{"compound": "Tl2SHBr", "space_group": "P21/m", "method": "hybrid DFT (HSE06)", "calculated energy band gap [eV]": 2.32}
{"compound": "In3Ni2La", "space_group": "P6/mmm", "method": "DFT (r2SCAN)", "dNN(Ni–In) [Å]": 2.69, "dNN(La–Ni) [Å]": 3.08}
{"compound": "Ni2YSrGe4", "space_group": "Amm2", "method": "DFT (r2SCAN)", "remark": "metallic, and in good metals electrons carry most of the heat", "Pugh ratio (K/G)": 1.89, "speed of sound (longitudinal) [km/s]": 4.91, "vt [km/s]": 2.74, "average speed of sound [km/s]": 3.05, "θ_Debye [K]": 342, "glass limit of κ_lat [W/(m K)]": 0.82}
{"compound": "Al3Pd2Co", "space_group": "P4/mmm", "method": "DFT (r2SCAN)", "average Bader charge of Co [e]": -1.90, "average Bader charge of Pd [e]": -1.79, "average Bader charge of Al [e]": 1.83}
{"compound": "Zr5Ga6", "space_group": "Cmmm", "method": "DFT (r2SCAN)", "DOS at the Fermi level [per eV per atom]": 0.51}
{"compound": "Tl2CsSbBr6", "space_group": "R3", "method": "r²SCAN+rVV10", "electron effective mass [m0]": 2.10}
{"compound": "SnPdBiO6", "space_group": "P-31c", "system": "Sn-119 Mossbauer data", "method": "DFT (r2SCAN)", "Sn isomer shift relative to CaSnO3 or SnO2 [mm/s]": 0.28, "ΔEQ(Sn) [mm/s]": -0.41, "tin electric field gradient (Vzz) [×10²¹ V/m²]": 4.92, "asymmetry parameter of the electric field gradient at Sn": 0.00}
{"compound": "AlPtCa2O6", "space_group": "P21/c", "method": "DFT (r2SCAN)", "CIELAB lightness L*": 41, "CIE a*": 0.00, "b*": -12, "CIELAB chroma C*": 12}